Computed values

heptascandium decachloride (Sc7Cl10) in C2/m, #12 was studied in DFT (r2SCAN), where its C44 equals 20.7 GPa, its C55 equals 7.0 GPa, its C66 equals 16.1 GPa, its C15 equals -3.5 GPa, its C25 equals 1.5 GPa and its C35 equals -1.3 GPa.